DFT results

Task: estimate the PBEsol result for BeGeN2 (space group I-42d) (+2.4% biaxial strain in the (001) plane).
Answer: energy difference ΔE with respect to the unstrained lattice 10.45 meV/atom and average in-plane normal stress (+ tensile, − compressive) 7.559 GPa

Q: What does PBEsol give for Na2LiAg3C6 (space group R32) (+2.25% uniaxial strain along [11-20], other dimensions held)?
A: The frequency of the lowest Γ-point optical mode (negative values denote imaginary frequencies) is 35.03 1/cm, the mean electronic dielectric constant ε_∞ is 3.766 and the directionally averaged long-wavelength refractive index is 1.940.